{"compound": "YZr5", "space_group": "Cm", "method": "r2SCAN meta-GGA", "volume-normalized absorption cross section of a small nanosphere in water (400–700 nm) [μm²/μm³]": 12, "volume-normalized absorption cross section of a small nanosphere in water (700–1350 nm) [μm²/μm³]": 4.2}
{"compound": "Cu2Ni2Sb4Sr3", "space_group": "P-3m1", "method": "r2SCAN+rVV10", "mean imaginary dielectric constant ε₂ due to interband transitions at wavelengths of 800 to 2500 nm": 12}
{"compound": "AsPdZr", "space_group": "P-62m", "method": "r2SCAN meta-GGA", "volume-normalized absorption cross section of a small nanosphere in water (400–700 nm) [μm²/μm³]": 12, "volume-normalized absorption cross section of a small nanosphere in water (700–1350 nm) [μm²/μm³]": 5.3}
{"compound": "In2MgSc", "space_group": "P4/mmm", "method": "r2SCAN meta-GGA", "number of electrons in occupied 3d states per Sc atom": 2.1, "occupied Sc 3d band center relative to the Fermi level [eV]": -1.47, "number of electrons in occupied 5s states per In atom": 1.2, "occupied In 5s band center relative to the Fermi level [eV]": -5.81, "number of electrons in occupied 5p states per In atom": 2.6, "occupied In 5p band center relative to the Fermi level [eV]": -2.79}